DFT results

Pt5Ag (P-62m) / DFT (r2SCAN) (remark: without LO-TO splitting) / highest-frequency Γ mode without LO–TO splitting: 179 1/cm
TaNbS4 (Cm) / SevenNet-0 (machine-learned potential) (remark: doubtful: it includes the strain energy of another functional's geometry) / energy relative to the Pm ordering: -0.489 meV/atom
HgCdSe2 (P-4m2) / r2SCAN50 / computed smallest direct gap: 2.950 eV
HgCsN3O6 (R3) / DFT-PBEsol / V/N: 15.5 Å³/atom
Hf4C3S (Cmmm) / DFT (r2SCAN) / V/N: 13.6 Å³/atom
O (R-3m), under an applied pressure of 1.5 GPa / HSE06+D3(BJ) / largest on-site spin moment: 0.833 μ_B / median optical transition energy: 17.29 eV
PbN3Br (P2_1/m) / hybrid DFT (HSE06) / computed smallest direct gap: 3.913 eV / median optical transition energy: 6.351 eV
ZnMgO2 (Cm), -0.8% (001) biaxial strain / DFT (r2SCAN) / V/N: 11.7 Å³/atom
Mo6WTa2 (C2/m) / DFT (r2SCAN) / lattice constant a: 13.14 Å / lattice parameter b: 4.490 Å / unit cell dimension c: 5.280 Å / mass density: 12.84 g cm⁻³ / average nearest-neighbor distance: 2.736 Å / lattice angle β of the conventional cell: 111.4 °
Au2Cu3 (I4/mmm) / DFT-PBEsol / computed E_g: 0.00 eV
W3NbSe7Te (P3m1), [1-100] axis strained uniaxially by -1.5% / rVV10 / electronic density of states near the Fermi level (within about 0.4 eV): 0.287 states/eV per atom / strain energy: 1.806 meV/atom / uniaxial stress σ (positive in tension): -1.645 GPa
AuMn3V2 (P6_3/mmc), in the unit cell of Nb2Mn3Au / DFT (r2SCAN) / bulk elastic modulus: 150 GPa